Calculated properties

hybrid DFT (HSE06) predicts that F substituting for O in LaTiO3 in R-3c (1 in 18) has a density of states within about 0.4 eV of the Fermi energy of 0.249 states/eV per atom.
rVV10 gives ikunolite (Bi4S3) in R-3m a density of states within about 0.4 eV of the Fermi energy of 0.217 states/eV per atom.
HISS gives Fe replacing As in enargite Cu3AsS4 (1 in 4) a density of states within about 0.4 eV of the Fermi energy of 0.115 states/eV per atom, a spin polarization near E_F of 72.20 %, a net spin magnetic moment per cell of 3 μB and a max. atomic spin moment m_s of 3.869 μB.
SOGGA predicts that Ag replacing Au in YNiAu in P2_1/c (1 in 8) has a density of states within about 0.4 eV of the Fermi energy of 0.674 states/eV per atom.
DFT (r2SCAN) predicts that Zr replacing Y (site 1 of 3) in Y7Rh3 in P6_3mc (1 in 28) has a density of states within about 0.4 eV of the Fermi energy of 1.057 states/eV per atom.
AM05 gives a neutral Pt vacancy (site 4 of 4) in YPt9Ga2 in P4/mmm (24-atom cell) a density of states within about 0.4 eV of the Fermi energy of 0.589 states/eV per atom.
DFT-PBEsol predicts that neutral interstitial H in Mn in Cmcm (24-atom cell) has a density of states within about 0.4 eV of the Fermi energy of 1.223 states/eV per atom.
r2SCAN-L gives Sb replacing Si (9-fold site) in MgRh6Si4 in P-6m2 (1 in 12) a density of states within about 0.4 eV of the Fermi energy of 0.383 states/eV per atom.
hybrid DFT (HSE06) gives Zr replacing Hf in HfGe2 in P3_212 (1 in 9) a density of states within about 0.4 eV of the Fermi energy of 0.296 states/eV per atom.
DFT (r2SCAN) predicts that Ge5Si2C in Pm has a density of states within about 0.4 eV of the Fermi energy of 0.090 states/eV per atom.
hybrid DFT (HSE06) predicts that Ta8Ag in I4/mmm has a density of states within about 0.4 eV of the Fermi energy of 0.693 states/eV per atom.
hybrid DFT (HSE06) gives a neutral Zn vacancy in CaZnIn in P31m (27-atom cell) a density of states within about 0.4 eV of the Fermi energy of 0.426 states/eV per atom.
DFT-PBEsol gives Cu substituting for Pd (next to 7 Ga, 1 Hf and 6 Pd) in HfPd3Ga2 in P-3m1 (1 in 18) a density of states within about 0.4 eV of the Fermi energy of 0.453 states/eV per atom.
r2SCAN+SOC predicts that I substituting for Te (site 1 of 2) in Sc6As2Te3Se in P-1 (1 in 9) has a density of states within about 0.4 eV of the Fermi energy of 0.512 states/eV per atom.
r2SCAN+SOC predicts that Hf replacing La in La2IrIn8 in Cmmm (1 in 6) has a density of states within about 0.4 eV of the Fermi energy of 0.376 states/eV per atom.
DFT (r2SCAN) gives a neutral Cd vacancy (site 2 of 4) in Cd4SnS3Te2 in Cm (30-atom cell) a density of states within about 0.4 eV of the Fermi energy of 0.196 states/eV per atom.